| crystal | case | theory | shortest bond from adsorbate Cl to surface La [Å] | shortest bond from adsorbate Ti to surface O [Å] | largest change in Ti-Cl bond length on adsorption [Å] |
|---|---|---|---|---|---|
| TiCl4 adsorbed on bare hexagonal La2O3(0001) | coverage 0.83 per nm², intact | r²SCAN+rVV10 | 3.14 | 1.73 | 0.310 |